[DFT-r2SCAN] hexagonal caesium graphite (P6/mmm): formation energy per atom = -0.07 eV atom⁻¹; vs experiment: CsC8 (phase not stated): formation enthalpy -84.5 kJ/mol (from graphite and excess metal)
[DFT-r2SCAN] trigonal Zn₂CaN₂ (P-3m1): formation energy per atom = -0.55 eV atom⁻¹